First-principles data

We ran RPBE on r²SCAN geometries on diffusion of interstitial Sn in orthorhombic titanium disilicide (TiSi2) (Fddd) (lattice parameters a < b < c) (remark: not checked against measurements) and found that its migration barrier (along [10-1]) is 1.56 eV, its migration barrier (in all three dimensions) is 1.81 eV, its solution energy at the highest saddle (against bulk Sn) is 5.16 eV, its energy of the true interstitial above the lowest form, where it takes a host atom's site is 2.94 eV and its migration barrier as a true interstitial, never resting on a host atom's site is 2.12 eV.
When interstitial Fe complexed with a Zn substitutional in c-elemental silicon (total magnetic moment 4 μB for q = 0 and 3 μB for q = -1) is calculated with HISS (remark: such values missed their lab check), the emission width at 0 K (electron capture at charge 0) is 0.11 eV and the emission width at 0 K (hole capture at charge -1) is 0.10 eV.